Calculations on the point defect Cr_Si in zincblende SiC (charge q = 0, 2S = 2, n_def = 1×10²⁰ cm⁻³, T = 300 K, BTE-RTA) with r2SCAN + T-matrix and Boltzmann transport (remark: this method missed its lab check; leaves out scattering by the defect's spin or reorientation; may not be converged in the phonon mesh) yield a phonon frequency f_50 at 50% of the accumulated κph of 3.1 THz and a phonon mean free path (MFP) at which cumulative κ reaches 50% of the total of 1100 nm.
With r2SCAN+rVV10, we obtain for atomic O adsorbed on hydroxylated bixbyite In2O3(111), with 3.4 bridging OH per nm² (coverage of 0.56 × 10¹⁴ cm⁻²) (remark: a bond of the surface opens) a min. d(O–In), adsorbate O to surface In of 2.15 Å and a nearest adsorbate O–surface O bond distance of 1.48 Å.
Calculations on the protonolysis reaction Al(CH3)3(g) + N2H4(g) → Al(NH2NH)(CH3)2(g) + CH4(g) with PW6B95-D3(BJ)//ωB97X-D3(BJ) (remark: the same calculation in ωB97M-V missed its lab check on activation energies) yield an activation enthalpy ΔH‡ at 298 K for the singlet pathway from isolated reactants of 15.8 kJ mol⁻¹.
Calculations on a free-standing (100) film of 7 cation layers cut from rock salt (Fm-3m) MgO (3×3 cell, bare) with r2SCAN+rVV10 (remark: not checked against measurements) yield an in-plane surface stress τ in the direction of the 8.88 Å cell vector (positive in tension) of 3.58 N/m, a surface stress component perpendicular to the 8.88 Å axis (positive in tension) of 3.58 N/m and an absolute shear surface stress along the 8.88 Å lattice vector of 0.00 N/m.
With r2SCAN+rVV10, we obtain for charge-compensated Y/Si co-doped polar orthorhombic ZrO2 (Pca2_1) with Y on 6.25% and Si on 3.12% of cation sites and vacancies on 1.56% of O sites (zero stress, single Zr29Y2SiO63 SQS, homogeneous polarization switching via the tetragonal phase) a volume per cation site (TS) of 34.13 Å^3 and a theoretical band gap (at the transition state) of 4.00 eV.
With DFT (r2SCAN), we obtain for an O atom (bonded to 1 In and 2 Ga; 3.22 Å from the defect) at an O vacancy (charge 0; the missing O was bonded to 3 In; nearest metals In at 1.9 Å, In at 2.0 Å, In at 2.1 Å, Zn at 2.9 Å and Ga at 3.4 Å) in amorphous InGaZnO4 (cooled at 3 K/ps) (remark: such values missed their lab check; a learned potential made the glass) an oxygen-17 quadrupolar coupling C_Q of 5.32 MHz and an electric-field-gradient (EFG) asymmetry η of 0.56.
With PBE0-D3(BJ)//ωB97X-D3(BJ), we obtain for the reactant complex of the gas-phase ligand exchange TiBr4 + SiH3N(CH3)2 → Ti(N(CH3)2)Br3 + SiH3Br (singlet) (remark: not checked against measurements) an enthalpy relative to the separated reactants at 298 K of -36.8 kJ mol⁻¹.
With RPBE//rev-vdW-DF2, we obtain for BH2 on the (110) surface of molybdenum precovered with 7.1 fluorine atoms per nm² (supercell area of 1.12 nm²) (remark: the same calculation in rev-vdW-DF2 missed its lab check on clean surfaces; the layer rearranges into a higher form than its reference, and a lower one may exist) a ΔEf [BH3(g)/H2(g) reference] of -1.23 eV and a change in adsorption energy relative to the clean surface (positive = weaker binding) of 0.83 eV.